Calculated properties

According to r2SCAN+rVV10, tetragonal La2CsI4Br in I4/mcm (no spin) has a formation energy per atom of -1.8 eV per atom.
According to DFT-r2SCAN, tetragonal AlLaSiH in P4/nmm has a formation energy per atom of -0.6 eV per atom.
According to DFT-r2SCAN, orthorhombic yttrium hafnate in Ama2 has a formation energy per atom of -3.8 eV per atom.
According to DFT-r2SCAN, trigonal LaFe5O12 (lanthanum iron oxide) in P-31m has a formation energy per atom of -1.7 eV per atom.
At the DFT-r2SCAN level, rhombohedral Li3SrMnN3 (lithium strontium manganese nitride) in R-3 shows a formation energy per atom of -0.8 eV per atom.
According to DFT-r2SCAN, rhombohedral Rb2Pd7As4 (rubidium palladium arsenide) in R-3m has a formation energy per atom of -0.4 eV per atom.
At the DFT-r2SCAN level, KTP-type potassium germanyl phosphate shows a formation energy per atom of -2.2 eV per atom.
At the r2SCAN+rVV10 level, orthorhombic K4PtSe5 (potassium platinum selenide) in Pmma (no spin) shows a formation energy per atom of -1.0 eV per atom.